First-principles data

Within SevenNet-l3i5+D3(BJ) (machine-learned potential), O4 Pb1 Sn3 [I4mm] is found to have a volume of 18 Å³ per atom. Within DFT (PBE), the (11-20) surface of GaAl2Sb3 [P3m1] (6.6 Å film) is found to have an electron affinity of 4.7 eV. Within DFT-LDA, a neutral Al vacancy in InAlN2 [P3m1] (36-atom cell, from the pure elements) (remark: doubtful: it includes the strain energy of another functional's geometry) is found to have a defect formation energy of 9.1 eV. Within DFT (PBEsol), Ba1 Cs1 I3 [Pnma] is found to have an energy of formation of -1.9 eV per atom. Ba1 O6 Sb1 Ta1 [P312] was studied in SevenNet-0 (machine-learned potential), where its elastic constant C44 equals 28.97 GPa, its Poisson's ratio (Hill average) equals 0.311, its longitudinal speed of sound in a polycrystal equals 4.583 km/s, its transverse speed of sound in a polycrystal equals 2.401 km/s and its elastic Debye temperature equals 315.5 K. Al1 Ga4 In1 Sb6 [Pm] was studied in DFT-LDA, where its energy of mixing from In5AlSb6 and Ga5AlSb6 in the Pm structure equals 8.300 meV/atom. The (001) surface plane of ordered Hf0.5Ti0.5O2 [P2/c] (film thickness 5.0 Å) was studied in DFT (PBEsol), where its computed band gap equals 2.9 eV. Measurements on Hf0.5Ti0.5O2 (orthorhombic, Pbcn) find an optical gap of 3.42 eV (film, as deposited, indirect allowed transition, XPS Hf:Ti 0.48:0.52, optical absorption). The V_O^{0} defect in monteponite (CdO) (32 atoms/cell) was studied in r2SCAN meta-GGA, where its density of states within about 0.4 eV of the Fermi level equals 0.022 states/eV per atom. A neutral V vacancy in InVC2 [P3m1] (36-atom cell) was studied in DFT (PBEsol) (remark: doubtful: the moment doesn't fit the electron count, so bands are partly filled on this k-mesh), where its net spin moment of the cell equals 1.444 μB and its largest spin moment on one atom equals 0.098 μB. The Te_S^{0} defect in ordered CdS0.25Se0.25Te0.5 [Pm] (vs. pure elements, 32 atoms/cell) was studied in PET-MAD-S 1.6 (machine-learned potential), where its defect formation energy equals 0.3 eV. Within AM05, the Zr_Ti defect (10-fold site) in ordered TiPtGe0.5Si0.5 [R3m] (-0.8% equibiaxial strain in (0001) ∥ cubic {111}, replacing 1 in every 8) is found to have a computed widest gap near the Fermi level of 0.806 eV and a computed gap between filled and empty levels of 0.806 eV. Within DFT-LDA, the V_Te^{0} defect (next to 2 Co and 1 Pd) in Co1 Pd1 Te4 [P2/m] (24-atom supercell at -1.6% equibiaxial strain in (001) ({10-10} in the parent's Miller-Bravais indices), pure elements as reservoirs) is found to have a defect formation energy of 2.0 eV. A neutral Sn-on-Ir antisite in SnIrO4 [I41md] (24-atom cell, from the pure elements) was studied in MACE-MPA-0 (machine-learned potential), where its defect formation energy equals -2.7 eV. Within HSE06@PBE, the (010) surface plane of Al1 B3 N3 P1 [Cm] (film thickness 5.6 Å) is found to have a computed smallest direct gap of 2.970 eV. A neutral S vacancy (next to 3 Ta) in TaWS2Se2 [P3m1] (24-atom cell) was studied in r2SCAN meta-GGA (remark: doubtful), where its density of states within about 0.4 eV of the Fermi level equals 0.305 states/eV per atom. The As_S defect in S1 Se1 W1 [P-3m1] (1 of 8 replaced) was studied in PBE+D3(BJ), where its substitution energy equals 2.1 eV. Al1 In1 O3 [R3c] was studied in DFT (PBE), where its static permittivity equals 14. Within CHGNet 0.3.0 (machine-learned potential), the (11-20) surface plane of Co1 Pd1 [R-3m] (film thickness 5.4 Å) is found to have a surface energy of 1.3 J/m². A two-dimensional structure of Te2 Zr1 [P-3m1] (2-layer) was studied in PBE+rVV10L, where its density of states within about 0.2 eV of the Fermi level equals 0.323 states/eV per atom. H4 K2 Na2 S3 Se1 [Cm] was studied in r2SCAN meta-GGA, where its density equals 1.994 g/cm³, its mean distance to the nearest neighbour equals 1.865 Å, its lattice constant a equals 8.387 Å, its lattice constant b equals 9.538 Å, its lattice constant c equals 6.961 Å and its β of the conventional cell equals 114.9 °. Within DFT (PBEsol), the (11-20) surface plane of ordered Cd0.5Zn0.5Te [R3m] (film thickness 8.8 Å) is found to have an ionization potential of 5.3 eV. The (010) surface plane of ordered NiGe0.5Si0.5 [P2_1/m] (film thickness 6.8 Å) was studied in DFT (PBE), where its density of states within about 0.2 eV of the Fermi level equals 0.433 states/eV per atom. The S_O defect in Cs1 O2 [I4/mmm] (-2% (001) epitaxial strain, dopant fraction 1/16) was studied in DFT (PBEsol), where its substitution energy equals -0.3 eV. A (0001) film of SiO2 (about 7 Å thick, with S for the outermost O) was studied in DFT (PBEsol), where its mean distance to the nearest neighbour equals 1.673 Å, its height between the outermost atoms equals 7.903 Å and its distance from a replaced site to the nearest atom of the rest of the film equals 1.935 Å.